When a (100) slab of CaRbCsCl₄ (ca. 8 Å thick, outermost calcium exchanged for cadmium) is calculated with DFT-HSE06, the ionization potential is 6.7 eV.
When the (112̄0) surface of Zn₂CdSTe₂ (P3m1) (4.2 Å thick) is calculated with HSE12, the ionization potential is 6.3 eV.
We ran SCAN on the (010) surface of ordered Bi₂S₂.₅Se₀.₅ (C2/m) (6.1 Å thick) and found that its ionization potential is 5.5 eV.
When the (11-20) surface of CsPbBiCl6 (P312) (14.6 Å film) is calculated with r2SCAN+rVV10, the ionization potential is 7.0 eV.
We ran HSE06+D3 on a free-standing 2D crystal of ordered PtS₁.₅Se₀.₅ (P2/m) (1L) and found that its ionization potential is 6.7 eV.
When the (010) surface of CaZnAs (C2/m) (12.6 Å film) is calculated with SG4, the ionization potential is 3.3 eV.
We ran DFT-r2SCAN on the (010) surface of Cu₂Y₂O₅ (C2/m) (7.8 Å thick) and found that its ionization potential is 4.4 eV.
We ran rVV10 on the (010) surface of LiMgCl2Br (P21/m) (11.3 Å film) and found that its ionization potential is 7.1 eV.
When a free-standing 2D crystal of SnO (Pca2₁) (N = 2 layers) is calculated with rev-vdW-DF2, the ionization potential is 5.3 eV. As measured, SnO (P4/nmm) has an ionisation energy of 4.65 eV (film, p-type, measured in air, photoelectron spectroscopy in air).
When the (010) surface of Al₂InSb₃ (Cc) (20.0 Å thick) is calculated with DFT-r2SCAN, the ionization potential is 4.9 eV.
When the (110) surface of FeBiO4 (I41md) (4.8 Å film) is calculated with DFT-HSE06, the ionization potential is 6.5 eV.
We ran PBEsol+D3 on a free-standing 2D crystal of CuSe₂Cl (P2₁/c) (N = 2 layers) and found that its ionization potential is 5.6 eV.